{"compound": "gaseous C2F4", "system": "name: tetrafluoroethylene", "method": "r²SCAN-D4//ωB97X-D3(BJ)", "remark": "this method's mean absolute error is over its lab check's limit; the ion is at best metastable", "adiabatic electron affinity Eea [eV]": 0.12}